crystal	space group	system	method	remark	computed smallest direct gap [eV]
tetragonal NbN(110) surface	I4$_1$md, #109	5.1 Å film	DFT (PBE)	doubtful: the gap is so narrow that the bands may be crossed or inverted	0.322